Computed values

Calculations on a complex of Ti on the Zr site and an O vacancy defect in baddeleyite (zirconium(IV) oxide) (charge -1, spin 1/2, on the O site with 3 Zr at a mean 2.09 Å, about C1 symmetry, nucleus: Zr with 6 O at 2.04 to 2.29 Å, 3.85 Å from the atom with the most spin) with r2SCAN on HSE06 geometries (remark: hardly checked against measurements for such a metal; the isotropic part lacks core polarization; in a test radical the isotropic part was over 25% off the all-electron value) yield a b(⁹¹Zr) (axial hf coupling, A∥ = a + 2b) of 4.42 MHz.